DFT results

1. Ge2ZrNbO6 in #38: MS2 density of states within about 0.2 eV of the Fermi level 0.337 states/eV per atom
2. ZrPdSe4 in #10: rev-vdW-DF2 density of states within about 0.2 eV of the Fermi level 0.306 states/eV per atom
3. HfMoCSi in #160, on the lattice of NbMoCSi: DFT (PBEsol) density of states within about 0.2 eV of the Fermi level 0.605 states/eV per atom, mean Fermi velocity 3.864 10⁵ m/s
4. antiperovskite ZnCo3C: SCAN density of states within about 0.2 eV of the Fermi level 0.722 states/eV per atom, spin polarisation near the Fermi level -55.73 %, largest spin moment on one atom 1.514 μB
5. LiIrAu in #74, -1.2% uniaxial strain along [100]: DFT (PBEsol) density of states within about 0.2 eV of the Fermi level 0.392 states/eV per atom, uniaxial stress, positive in tension -3.200 GPa
6. MoRe3 in #187: DFT-LDA density of states within about 0.2 eV of the Fermi level 1.022 states/eV per atom, mean Fermi velocity 4.088 10⁵ m/s
7. Re2AuGa in P4/mmm: revPBE density of states within about 0.2 eV of the Fermi level 0.808 states/eV per atom, mean Fermi velocity 4.446 10⁵ m/s
8. Mn3AuZn2 in Cmmm, +1.6% uniaxial strain along [001]: WC density of states within about 0.2 eV of the Fermi level 0.867 states/eV per atom, spin polarisation near the Fermi level -53.98 %, largest spin moment on one atom 3.233 μB
9. Sn2S2SeTe in #156: r2SCAN+rVV10 density of states within about 0.2 eV of the Fermi level 0.190 states/eV per atom
10. TiMo2Al in #225: DFT (PBEsol) density of states within about 0.2 eV of the Fermi level 1.498 states/eV per atom, mean Fermi velocity 2.999 10⁵ m/s
11. rock-salt ZrN in Fm-3m: DFT (PBE) density of states within about 0.2 eV of the Fermi level 0.339 states/eV per atom, mean Fermi velocity 10.06 10⁵ m/s, shear modulus (Hill average) 151.4 GPa, Young's modulus (Hill average) 377.9 GPa, elastic constant C11 535.0 GPa, elastic constant C12 107.9 GPa; vs experimental value: shear modulus = 160 GPa, Young's modulus = 510 GPa (fcc), C11 = 471 GPa (rock salt), C12 = 88 GPa (rock salt)
12. TaNbS5 in I4mm: revPBE density of states within about 0.2 eV of the Fermi level 0.455 states/eV per atom
13. PtCoO2 in #166, +1% uniaxial strain along [0001]: DFT (PBE) (remark: doubtful) density of states within about 0.2 eV of the Fermi level 0.182 states/eV per atom
14. HfZr3C4 in P4/mmm, -0.5% biaxial strain in the (001) plane: DFT (PBEsol) density of states within about 0.2 eV of the Fermi level 0.144 states/eV per atom, energy relative to the unstrained cell 1.162 meV/atom, mean in-plane stress, positive in tension -2.931 GPa
15. SnSb2Se2Te2 in #166, -1.6% biaxial strain in the (0001) plane: r2SCAN meta-GGA density of states within about 0.2 eV of the Fermi level 0.269 states/eV per atom, energy relative to the unstrained cell 2.921 meV/atom, mean in-plane stress, positive in tension -0.981 GPa
16. Pt6GeSi2 in #157, at 2 GPa: MS2 (remark: doubtful) density of states within about 0.2 eV of the Fermi level 0.176 states/eV per atom